[RPBE] C dangling-bond center (C occupying an outermost-layer Si site, three back bonds to C) near the interface in model 4 of SiO2 on the (0001) and (000-1) faces of 4H-SiC, 0.9 Å into the 4H-SiC from interface 1, the Si face, (0001), of 4H-SiC against SiO2, total charge 0, reaction: C-Cl + H2O → C-OH + HCl (remark: one path at one site in one model; an end point may not be fully relaxed; not checked against measurements): reverse barrier = 2.17 eV